Relaxed structures from a DFT study of these cases, among others:
- the reaction 1/2 H2(g) → H(surface) on initially bare Al(100), after adsorbing 0.8 H per nm²
- the reaction H(g) → H(surface) on initially bare Al(100), after adsorbing 0.8 H per nm²
- the removal of one surface atom as Al(g) on initially bare Al(100), after adsorbing 0.8 H per nm²
- the removal of one surface atom as Al(g) on bare Al(100)
- the reaction 1/2 H2(g) → H(surface) on initially bare Al(100), after adsorbing 3.1 H per nm²
- the reaction H(g) → H(surface) on initially bare Al(100), after adsorbing 3.1 H per nm²
- the removal of one surface atom as Al(g) on initially bare Al(100), after adsorbing 3.1 H per nm²
- the removal of one surface atom as AlH3(g) on initially bare Al(100), after adsorbing 3.1 H per nm²

They can include metastable forms and reference structures, such as a clean host or a free molecule. Learned potentials proposed many of the starting structures, and made any amorphous part.

The surface at one coverage (Al80H), relaxed in r2SCAN+rVV10 with the first 32 atoms held:
81
Lattice="11.281 0 0 0 11.281 0 0 0 27" pbc="T T F"
Al 1.41 1.41 2
Al 4.23 1.41 2
Al 7.051 1.41 2
Al 9.871 1.41 2
Al 1.41 4.23 2
Al 4.23 4.23 2
Al 7.051 4.23 2
Al 9.871 4.23 2
Al 1.41 7.051 2
Al 4.23 7.051 2
Al 7.051 7.051 2
Al 9.871 7.051 2
Al 1.41 9.871 2
Al 4.23 9.871 2
Al 7.051 9.871 2
Al 9.871 9.871 2
Al 0 0 3.994
Al 2.82 0 3.994
Al 5.641 0 3.994
Al 8.461 0 3.994
Al 0 2.82 3.994
Al 2.82 2.82 3.994
Al 5.641 2.82 3.994
Al 8.461 2.82 3.994
Al 0 5.641 3.994
Al 2.82 5.641 3.994
Al 5.641 5.641 3.994
Al 8.461 5.641 3.994
Al 0 8.461 3.994
Al 2.82 8.461 3.994
Al 5.641 8.461 3.994
Al 8.461 8.461 3.994
Al 1.41 1.412 5.996
Al 4.231 1.413 5.999
Al 7.05 1.413 6
Al 9.871 1.412 5.996
Al 1.405 4.231 5.995
Al 4.233 4.231 5.996
Al 7.048 4.231 5.996
Al 9.877 4.231 5.995
Al 4.231 7.049 5.999
Al 7.05 7.05 5.999
Al 1.409 7.05 5.996
Al 9.871 7.05 5.996
Al 1.407 9.872 5.991
Al 4.234 9.872 6.003
Al 7.047 9.872 6.003
Al 9.874 9.872 5.991
Al 0 0 8.003
Al 2.806 0.005 7.996
Al 5.641 0 8.023
Al 8.477 0.006 7.996
Al 0 2.822 8.002
Al 2.82 2.822 7.999
Al 5.641 2.819 8
Al 8.461 2.823 7.999
Al 0 5.64 8.001
Al 2.82 5.639 7.999
Al 5.64 5.644 8
Al 8.461 5.64 7.999
Al 0 8.462 8.003
Al 2.805 8.457 7.995
Al 5.64 8.464 8.023
Al 8.476 8.457 7.996
Al 1.406 1.413 10.047
Al 4.224 1.434 10.043
Al 7.056 1.433 10.043
Al 9.874 1.413 10.047
Al 1.409 4.231 10.05
Al 4.229 4.231 10.048
Al 7.051 4.231 10.048
Al 9.871 4.231 10.05
Al 1.406 7.049 10.047
Al 4.224 7.029 10.043
Al 7.056 7.029 10.042
Al 9.874 7.049 10.047
Al 7.072 9.872 10.05
Al 1.409 9.871 10.057
Al 4.207 9.871 10.05
Al 9.87 9.871 10.058
H 5.64 9.872 11.089

The surface at one coverage (Al80H4), relaxed in r2SCAN+rVV10 with the first 32 atoms held:
84
Lattice="11.281 0 0 0 11.281 0 0 0 27" pbc="T T F"
Al 1.41 1.41 2
Al 4.23 1.41 2
Al 7.051 1.41 2
Al 9.871 1.41 2
Al 1.41 4.23 2
Al 4.23 4.23 2
Al 7.051 4.23 2
Al 9.871 4.23 2
Al 1.41 7.051 2
Al 4.23 7.051 2
Al 7.051 7.051 2
Al 9.871 7.051 2
Al 1.41 9.871 2
Al 4.23 9.871 2
Al 7.051 9.871 2
Al 9.871 9.871 2
Al 0 0 3.994
Al 2.82 0 3.994
Al 5.641 0 3.994
Al 8.461 0 3.994
Al 0 2.82 3.994
Al 2.82 2.82 3.994
Al 5.641 2.82 3.994
Al 8.461 2.82 3.994
Al 0 5.641 3.994
Al 2.82 5.641 3.994
Al 5.641 5.641 3.994
Al 8.461 5.641 3.994
Al 0 8.461 3.994
Al 2.82 8.461 3.994
Al 5.641 8.461 3.994
Al 8.461 8.461 3.994
Al 1.407 1.41 5.995
Al 4.231 1.41 5.971
Al 7.054 1.41 5.995
Al 9.871 1.41 5.987
Al 1.41 4.231 6.004
Al 4.23 4.235 6
Al 7.05 4.231 6.005
Al 9.871 4.228 5.995
Al 1.414 7.051 6
Al 4.23 7.051 6.017
Al 7.046 7.051 6
Al 9.871 7.051 5.971
Al 1.41 9.871 6.004
Al 4.231 9.867 6
Al 7.05 9.871 6.005
Al 9.871 9.874 5.995
Al 2.813 0.018 7.985
Al 5.648 0.018 7.985
Al 8.466 0.005 7.99
Al 11.276 0.005 7.99
Al 2.813 2.803 7.985
Al 5.648 2.803 7.985
Al 8.466 2.816 7.99
Al 11.276 2.816 7.99
Al 2.822 5.643 8.039
Al 5.639 5.643 8.04
Al 8.478 5.633 7.985
Al 11.264 5.634 7.985
Al 2.822 8.459 8.04
Al 5.639 8.459 8.04
Al 8.478 8.468 7.985
Al 11.264 8.468 7.985
Al 1.411 1.41 10.039
Al 7.05 1.41 10.039
Al 9.871 1.41 10.044
Al 1.364 4.184 10.012
Al 4.23 4.179 10.019
Al 7.097 4.185 10.011
Al 9.871 4.231 10.039
Al 1.359 7.051 10.019
Al 7.102 7.051 10.019
Al 1.364 9.917 10.011
Al 4.231 9.923 10.019
Al 7.097 9.918 10.011
Al 9.871 9.871 10.039
Al 4.231 1.41 10.058
Al 9.871 7.051 10.058
Al 4.231 7.051 10.285
H 4.23 5.468 11.14
H 2.648 7.051 11.14
H 5.813 7.051 11.14
H 4.23 8.635 11.14

The surface at one coverage (Al80H8), relaxed in r2SCAN+rVV10 with the first 32 atoms held:
88
Lattice="11.281 0 0 0 11.281 0 0 0 27" pbc="T T F"
Al 1.41 1.41 2
Al 4.23 1.41 2
Al 7.051 1.41 2
Al 9.871 1.41 2
Al 1.41 4.23 2
Al 4.23 4.23 2
Al 7.051 4.23 2
Al 9.871 4.23 2
Al 1.41 7.051 2
Al 4.23 7.051 2
Al 7.051 7.051 2
Al 9.871 7.051 2
Al 1.41 9.871 2
Al 4.23 9.871 2
Al 7.051 9.871 2
Al 9.871 9.871 2
Al 0 0 3.994
Al 2.82 0 3.994
Al 5.641 0 3.994
Al 8.461 0 3.994
Al 0 2.82 3.994
Al 2.82 2.82 3.994
Al 5.641 2.82 3.994
Al 8.461 2.82 3.994
Al 0 5.641 3.994
Al 2.82 5.641 3.994
Al 5.641 5.641 3.994
Al 8.461 5.641 3.994
Al 0 8.461 3.994
Al 2.82 8.461 3.994
Al 5.641 8.461 3.994
Al 8.461 8.461 3.994
Al 1.41 1.41 5.991
Al 4.23 1.41 5.988
Al 7.051 1.41 5.991
Al 9.871 1.41 5.988
Al 1.41 4.23 6.013
Al 4.23 4.232 5.995
Al 7.051 4.23 6.013
Al 9.871 4.232 5.995
Al 1.41 7.051 5.991
Al 4.231 7.051 5.96
Al 7.051 7.051 5.991
Al 9.871 7.051 5.96
Al 1.41 9.872 6.013
Al 4.23 9.87 5.995
Al 7.051 9.872 6.013
Al 9.871 9.87 5.995
Al 2.832 2.823 8.007
Al 5.628 2.823 8.008
Al 8.473 2.823 8.007
Al 11.269 2.823 8.008
Al -0.001 5.664 7.966
Al 2.821 5.664 7.966
Al 5.64 5.664 7.966
Al 8.461 5.664 7.966
Al -0.001 8.438 7.966
Al 2.821 8.438 7.966
Al 5.64 8.438 7.966
Al 8.461 8.438 7.966
Al 2.832 11.278 8.007
Al 5.628 11.278 8.007
Al 8.473 11.278 8.007
Al 11.269 11.278 8.007
Al 1.41 1.41 9.978
Al 7.051 1.41 9.978
Al 1.41 4.317 9.964
Al 4.23 4.286 10.004
Al 7.051 4.317 9.964
Al 9.871 4.286 10.003
Al 1.41 7.051 10.011
Al 4.23 7.051 10.045
Al 7.051 7.051 10.011
Al 9.871 7.05 10.045
Al 1.41 9.784 9.963
Al 4.23 9.816 10.003
Al 7.051 9.784 9.964
Al 9.871 9.816 10.003
Al 4.23 1.41 10.262
Al 9.871 1.41 10.262
H 0.144 1.41 11.115
H 2.676 1.41 11.115
H 5.784 1.41 11.115
H 8.317 1.41 11.115
H 4.23 2.99 11.112
H 9.87 2.99 11.112
H 4.23 11.111 11.111
H 9.871 11.111 11.111

The surface at one coverage (Al80H12), relaxed in r2SCAN+rVV10 with the first 32 atoms held:
92
Lattice="11.281 0 0 0 11.281 0 0 0 27" pbc="T T F"
Al 1.41 1.41 2
Al 4.23 1.41 2
Al 7.051 1.41 2
Al 9.871 1.41 2
Al 1.41 4.23 2
Al 4.23 4.23 2
Al 7.051 4.23 2
Al 9.871 4.23 2
Al 1.41 7.051 2
Al 4.23 7.051 2
Al 7.051 7.051 2
Al 9.871 7.051 2
Al 1.41 9.871 2
Al 4.23 9.871 2
Al 7.051 9.871 2
Al 9.871 9.871 2
Al 0 0 3.994
Al 2.82 0 3.994
Al 5.641 0 3.994
Al 8.461 0 3.994
Al 0 2.82 3.994
Al 2.82 2.82 3.994
Al 5.641 2.82 3.994
Al 8.461 2.82 3.994
Al 0 5.641 3.994
Al 2.82 5.641 3.994
Al 5.641 5.641 3.994
Al 8.461 5.641 3.994
Al 0 8.461 3.994
Al 2.82 8.461 3.994
Al 5.641 8.461 3.994
Al 8.461 8.461 3.994
Al 1.409 1.41 5.986
Al 4.231 1.41 5.968
Al 7.052 1.41 5.987
Al 9.871 1.41 5.971
Al 1.409 4.23 6.016
Al 4.231 4.231 5.998
Al 7.051 4.23 6.016
Al 9.871 4.231 5.993
Al 1.409 7.051 5.986
Al 4.231 7.051 5.968
Al 7.052 7.051 5.987
Al 9.871 7.051 5.971
Al 1.409 9.871 6.016
Al 4.231 9.871 5.998
Al 7.051 9.871 6.016
Al 9.871 9.871 5.993
Al 2.826 0.004 7.961
Al 5.635 0.004 7.961
Al 8.472 0.014 7.992
Al 11.27 0.014 7.992
Al 2.826 2.816 7.961
Al 5.635 2.816 7.961
Al 8.472 2.807 7.992
Al 11.27 2.806 7.992
Al 2.826 5.645 7.961
Al 5.635 5.644 7.961
Al 8.472 5.654 7.992
Al 11.27 5.654 7.992
Al 8.472 8.447 7.992
Al 11.27 8.447 7.992
Al 2.826 8.457 7.961
Al 5.635 8.457 7.961
Al 1.474 4.231 9.913
Al 4.23 4.231 9.937
Al 6.987 4.231 9.913
Al 1.474 9.871 9.913
Al 4.23 9.871 9.937
Al 6.987 9.871 9.913
Al 1.441 1.411 9.991
Al 4.231 1.41 10.013
Al 7.02 1.41 9.991
Al 9.871 4.231 9.964
Al 1.441 7.051 9.991
Al 4.231 7.051 10.013
Al 7.02 7.051 9.991
Al 9.871 9.871 9.964
Al 9.871 1.41 10.246
Al 9.871 7.051 10.246
H 0.162 1.41 11.106
H 2.84 1.411 11.069
H 5.621 1.411 11.069
H 8.3 1.41 11.107
H 9.871 2.962 11.098
H 9.871 5.499 11.098
H 0.162 7.051 11.106
H 2.84 7.051 11.069
H 5.621 7.052 11.069
H 8.3 7.051 11.106
H 9.871 8.603 11.098
H 9.871 11.139 11.098

The surface at one coverage (Al80H16), relaxed in r2SCAN+rVV10 with the first 32 atoms held:
96
Lattice="11.281 0 0 0 11.281 0 0 0 27" pbc="T T F"
Al 1.41 1.41 2
Al 4.23 1.41 2
Al 7.051 1.41 2
Al 9.871 1.41 2
Al 1.41 4.23 2
Al 4.23 4.23 2
Al 7.051 4.23 2
Al 9.871 4.23 2
Al 1.41 7.051 2
Al 4.23 7.051 2
Al 7.051 7.051 2
Al 9.871 7.051 2
Al 1.41 9.871 2
Al 4.23 9.871 2
Al 7.051 9.871 2
Al 9.871 9.871 2
Al 0 0 3.994
Al 2.82 0 3.994
Al 5.641 0 3.994
Al 8.461 0 3.994
Al 0 2.82 3.994
Al 2.82 2.82 3.994
Al 5.641 2.82 3.994
Al 8.461 2.82 3.994
Al 0 5.641 3.994
Al 2.82 5.641 3.994
Al 5.641 5.641 3.994
Al 8.461 5.641 3.994
Al 0 8.461 3.994
Al 2.82 8.461 3.994
Al 5.641 8.461 3.994
Al 8.461 8.461 3.994
Al 1.41 1.41 6.001
Al 4.231 1.41 6.001
Al 7.051 1.41 6.001
Al 9.871 1.41 6.001
Al 1.41 4.262 5.961
Al 4.23 4.262 5.961
Al 7.051 4.262 5.961
Al 9.871 4.262 5.961
Al 1.41 7.051 6.005
Al 4.23 7.051 6.005
Al 7.051 7.051 6.005
Al 9.871 7.051 6.005
Al 1.41 9.839 5.961
Al 4.23 9.839 5.961
Al 7.051 9.839 5.961
Al 9.871 9.84 5.961
Al 0 2.882 7.948
Al 2.82 2.882 7.948
Al 5.641 2.881 7.948
Al 8.461 2.882 7.948
Al 0 11.22 7.948
Al 2.82 11.22 7.948
Al 5.641 11.22 7.948
Al 8.461 11.22 7.948
Al 0 5.655 7.961
Al 2.82 5.655 7.961
Al 5.64 5.655 7.961
Al 8.461 5.655 7.961
Al 0 8.446 7.961
Al 2.82 8.446 7.961
Al 5.64 8.446 7.961
Al 8.46 8.446 7.961
Al 1.41 1.41 9.819
Al 4.23 1.41 9.819
Al 7.051 1.41 9.819
Al 9.871 1.41 9.819
Al 1.41 7.051 9.931
Al 4.23 7.051 9.931
Al 7.05 7.051 9.931
Al 9.871 7.051 9.931
Al 1.41 4.205 10.068
Al 4.231 4.205 10.068
Al 7.051 4.205 10.068
Al 9.871 4.205 10.068
Al 1.41 9.897 10.068
Al 4.23 9.897 10.068
Al 7.051 9.897 10.068
Al 9.871 9.897 10.068
H 1.412 0.166 10.978
H 4.232 0.166 10.978
H 7.052 0.166 10.978
H 9.873 0.166 10.978
H 1.411 2.655 10.977
H 4.231 2.655 10.978
H 7.052 2.655 10.978
H 9.872 2.655 10.977
H 0 4.495 11.056
H 2.821 4.496 11.056
H 5.641 4.496 11.056
H 8.461 4.496 11.056
H 0 9.606 11.056
H 2.82 9.606 11.056
H 5.64 9.606 11.056
H 8.461 9.606 11.056

The surface at one coverage (Al80H24), relaxed in r2SCAN+rVV10 with the first 32 atoms held:
104
Lattice="11.281 0 0 0 11.281 0 0 0 27" pbc="T T F"
Al 1.41 1.41 2
Al 4.23 1.41 2
Al 7.051 1.41 2
Al 9.871 1.41 2
Al 1.41 4.23 2
Al 4.23 4.23 2
Al 7.051 4.23 2
Al 9.871 4.23 2
Al 1.41 7.051 2
Al 4.23 7.051 2
Al 7.051 7.051 2
Al 9.871 7.051 2
Al 1.41 9.871 2
Al 4.23 9.871 2
Al 7.051 9.871 2
Al 9.871 9.871 2
Al 0 0 3.994
Al 2.82 0 3.994
Al 5.641 0 3.994
Al 8.461 0 3.994
Al 0 2.82 3.994
Al 2.82 2.82 3.994
Al 5.641 2.82 3.994
Al 8.461 2.82 3.994
Al 0 5.641 3.994
Al 2.82 5.641 3.994
Al 5.641 5.641 3.994
Al 8.461 5.641 3.994
Al 0 8.461 3.994
Al 2.82 8.461 3.994
Al 5.641 8.461 3.994
Al 8.461 8.461 3.994
Al 1.405 1.41 5.967
Al 4.231 1.405 5.967
Al 7.051 1.405 5.967
Al 9.876 1.41 5.967
Al 1.41 4.235 5.967
Al 4.235 4.231 5.967
Al 7.046 4.231 5.967
Al 9.871 4.235 5.967
Al 1.41 7.046 5.967
Al 9.871 7.046 5.967
Al 4.235 7.05 5.967
Al 7.046 7.051 5.967
Al 1.405 9.871 5.967
Al 4.231 9.876 5.967
Al 7.05 9.876 5.967
Al 9.876 9.871 5.967
Al 2.847 0 7.929
Al 8.433 0 7.93
Al 0 2.793 7.93
Al 2.82 2.82 7.934
Al 5.641 2.848 7.929
Al 8.461 2.821 7.934
Al 2.792 5.641 7.93
Al 8.488 5.641 7.929
Al 5.641 8.433 7.93
Al 0 8.488 7.929
Al 2.82 8.461 7.934
Al 8.461 8.461 7.934
Al 0 0 7.966
Al 5.64 0 7.966
Al 0 5.64 7.966
Al 5.64 5.64 7.966
Al 1.529 1.361 9.959
Al 9.752 1.361 9.959
Al 4.28 1.53 9.959
Al 7.002 1.53 9.959
Al 1.361 4.112 9.959
Al 9.921 4.112 9.959
Al 4.112 4.281 9.959
Al 7.17 4.28 9.959
Al 4.111 7.002 9.959
Al 7.17 7.002 9.959
Al 1.361 7.17 9.959
Al 9.921 7.17 9.959
Al 4.28 9.752 9.959
Al 7.002 9.752 9.959
Al 1.529 9.921 9.959
Al 9.752 9.921 9.959
H 1.105 0.001 10.957
H 10.178 0.001 10.956
H 5.641 1.104 10.956
H 3.003 1.181 10.978
H 8.279 1.181 10.979
H 1.181 2.638 10.979
H 10.101 2.639 10.978
H 4.461 3.003 10.978
H 6.821 3.003 10.978
H 0.001 4.536 10.956
H 2.639 4.46 10.979
H 8.643 4.461 10.978
H 4.537 5.642 10.956
H 6.746 5.641 10.957
H 0.001 6.745 10.956
H 2.638 6.822 10.979
H 8.643 6.821 10.978
H 4.46 8.28 10.978
H 6.822 8.279 10.979
H 1.181 8.644 10.978
H 10.101 8.643 10.978
H 3.003 10.102 10.978
H 8.279 10.1 10.979
H 5.641 10.177 10.957

The surface at one coverage (Al80H32), relaxed in r2SCAN+rVV10 with the first 32 atoms held:
112
Lattice="11.281 0 0 0 11.281 0 0 0 27" pbc="T T F"
Al 1.41 1.41 2
Al 4.23 1.41 2
Al 7.051 1.41 2
Al 9.871 1.41 2
Al 1.41 4.23 2
Al 4.23 4.23 2
Al 7.051 4.23 2
Al 9.871 4.23 2
Al 1.41 7.051 2
Al 4.23 7.051 2
Al 7.051 7.051 2
Al 9.871 7.051 2
Al 1.41 9.871 2
Al 4.23 9.871 2
Al 7.051 9.871 2
Al 9.871 9.871 2
Al 0 0 3.994
Al 2.82 0 3.994
Al 5.641 0 3.994
Al 8.461 0 3.994
Al 0 2.82 3.994
Al 2.82 2.82 3.994
Al 5.641 2.82 3.994
Al 8.461 2.82 3.994
Al 0 5.641 3.994
Al 2.82 5.641 3.994
Al 5.641 5.641 3.994
Al 8.461 5.641 3.994
Al 0 8.461 3.994
Al 2.82 8.461 3.994
Al 5.641 8.461 3.994
Al 8.461 8.461 3.994
Al 7.046 1.422 5.941
Al 1.414 9.87 5.945
Al 1.427 1.397 5.967
Al 4.222 1.433 5.964
Al 9.892 1.419 5.985
Al 1.435 4.234 5.988
Al 4.221 4.235 5.99
Al 7.046 4.235 5.956
Al 9.884 4.224 5.983
Al 4.227 7.032 5.972
Al 7.054 7.043 5.953
Al 9.883 7.041 5.97
Al 1.427 7.053 5.954
Al 4.236 9.869 5.984
Al 7.043 9.868 5.973
Al 9.867 9.876 5.993
Al 5.641 0.036 7.933
Al 8.422 0.034 7.914
Al 0.051 2.806 7.933
Al 8.416 2.838 7.936
Al 8.434 5.636 7.946
Al 0.018 8.448 7.917
Al 2.828 8.497 7.924
Al 8.462 8.471 7.95
Al 2.806 11.241 7.924
Al 2.85 2.785 8.001
Al 5.668 2.827 7.952
Al 0.008 5.65 7.955
Al 5.672 5.641 7.964
Al 2.823 5.684 8.005
Al 5.667 8.423 7.956
Al 11.268 11.248 8.009
H 5.734 9.872 9.186
Al 9.933 4.214 9.85
Al 9.931 1.422 9.859
Al 4.176 4.242 9.879
Al 9.919 7.127 9.943
Al 4.101 1.187 10.037
Al 4.09 7.259 10.045
Al 7.363 9.901 10.018
Al 7.018 1.4 10.116
Al 7.045 4.223 10.132
Al 7.005 7.069 10.142
Al 10.229 9.84 10.11
H 1.412 2.825 10.307
H 1.451 5.559 10.281
Al 2.734 9.864 10.445
H 1.668 0.057 10.51
H 1.577 8.418 10.48
H 4.018 8.785 10.822
H 4.026 10.947 10.822
H 8.635 1.327 10.937
H 8.565 6.913 10.947
H 5.443 1.58 10.956
H 5.423 4.169 10.98
H 8.675 4.286 10.955
H 5.433 6.941 11.003
H 10.123 8.442 10.994
H 6.959 8.605 11.036
H 8.826 10.228 10.962
H 6.842 11.175 11.011
H 7.09 2.811 11.095
H 6.993 5.619 11.089
H 11 6.549 11.145
H 10.996 1.497 11.227
H 10.979 4.191 11.224
H 3.122 4.213 11.26
H 3.127 1.739 11.364
Al 1.406 4.213 11.4
H 3.063 6.775 11.384
Al 1.428 1.511 11.525
Al 1.357 6.927 11.496
H 11.204 10.194 11.622
H 2.508 9.815 12.204
H 1.367 2.935 12.583
H 1.363 5.511 12.57
H 1.007 8.062 12.71
H 1.307 0.463 12.841
Al 1 9.933 12.873
H 0.591 9.896 14.395
